tetragonal AsNiPt [P4/nmm] by LDA -> density of states N(E) averaged over approximately E$_{F}$ ± 0.2 eV 0.706 states/eV per atom
cubic PtSiTa [F$\bar{4}$3m] by WC -> density of states N(E) averaged over approximately E$_{F}$ ± 0.2 eV 1.162 states/eV per atom, Fermi-surface average of v$_{F}$ 2.689 10⁵ m/s
trigonal AlN$_{2}$W [P3m1] by WC -> density of states N(E) averaged over approximately E$_{F}$ ± 0.2 eV 0.682 states/eV per atom, Fermi-surface average of v$_{F}$ 2.390 10⁵ m/s
orthorhombic BFeNi [Ima2], [010] axis strained uniaxially by -1.2% by PBEsol -> density of states N(E) averaged over approximately E$_{F}$ ± 0.2 eV 0.789 states/eV per atom, spin polarization near the Fermi level -33.97 %, maximum local spin moment 1.789 μB, strain energy E$_{s}$ 1.246 meV atom⁻¹, uniaxial stress (tension positive) -3.893 GPa
tetragonal Al$_{3}$AuLa [I4mm], at 6 GPa by r2SCAN+rVV10 -> density of states N(E) averaged over approximately E$_{F}$ ± 0.2 eV 0.227 states/eV per atom
LaAg2 [P6/mmm] by PBEsol -> density of states N(E) averaged over approximately E$_{F}$ ± 0.2 eV 0.904 states/eV per atom, Fermi-surface average of v$_{F}$ 4.056 10⁵ m/s
hexagonal AlBaGe [P$\bar{6}$m2] by PBE -> density of states N(E) averaged over approximately E$_{F}$ ± 0.2 eV 0.549 states/eV per atom, Fermi-surface average of v$_{F}$ 4.522 10⁵ m/s
Sn [P63/mmc] by vdW-DF-cx -> density of states N(E) averaged over approximately E$_{F}$ ± 0.2 eV 0.050 states/eV per atom